Calculated properties

m-HfO<sub>2</sub>, osmium replacing hafnium, net spin 0 μB at charge -2 and 1 μB at charge -3 | HSE (remark: a lower electronic state was found; one charge is never the lowest (negative U); one vibration describes it poorly; the host also self-traps holes; such values missed their lab check) | 0 K emission peak width (FWHM) for capture of a VBM hole by the -3 charge state 0.39 eV
beta-Ga2O3 (space group C2/m), C on O's site, on the O site with 4 Ga neighbours at a mean 2.01 Å, net spin 1 μB at charge -1 and 0 μB at charge -2, in a metastable form at charge -1 | r²SCAN (remark: the host also self-traps holes; such values missed their lab check) | 0 K emission peak width (FWHM) for capture of a VBM hole by the -2 charge state 0.48 eV
4H-SiC, gold in an interstitial position, net spin 1 μB at charge 0 and 0 μB at charge -1, in a metastable form at charge 0 | r²SCAN (remark: one charge is never the lowest (negative U); such values missed their lab check) | 0 K emission peak width (FWHM) for capture of a VBM hole by the -1 charge state 0.36 eV
β-Si<sub>3</sub>N<sub>4</sub>, missing nitrogen atom adjacent to antisite silicon on the nitrogen sublattice, on the N site with 3 Si neighbours at a mean 1.74 Å and the N site with 3 Si neighbours at a mean 1.74 Å, net spin 0 μB at charge 0 and 1 μB at charge -1, in a metastable form at charge 0 | HSE (remark: one charge is never the lowest (negative U); such values missed their lab check) | full width at half maximum of the emission band at 0 K for electron capture at charge 0 0.50 eV | 0 K emission peak width (FWHM) for capture of a VBM hole by the -1 charge state 0.48 eV
wurtzite GaN (space group P6<sub>3</sub>mc, No. 186), chromium replacing gallium, net spin 3 μB at charge 0 and 4 μB at charge -1 | r²SCAN (remark: one charge would lose its carrier to a band; such values missed their lab check) | 0 K emission peak width (FWHM) for capture of a VBM hole by the -1 charge state 0.45 eV
diamond cubic Si (space group Fd-3m), C on Si's site next to Zn on Si's site, net spin 2 μB at charge 0 and 1 μB at charge -1 | DD-r²SCAN (remark: the spin is unsure; such values missed their lab check) | full width at half maximum of the emission band at 0 K for electron capture at charge 0 0.15 eV | 0 K emission peak width (FWHM) for capture of a VBM hole by the -1 charge state 0.11 eV
monoclinic ZrO<sub>2</sub>, ruthenium replacing zirconium, net spin 3 μB at charge +1 and 2 μB at charge 0 | DD-r²SCAN (remark: such values missed their lab check) | full width at half maximum of the emission band at 0 K for electron capture at charge +1 0.54 eV
cubic GaAs, titanium replacing gallium, net spin 0 μB at charge +1 and 1 μB at charge 0 | HISS (remark: such values missed their lab check) | full width at half maximum of the emission band at 0 K for electron capture at charge +1 0.15 eV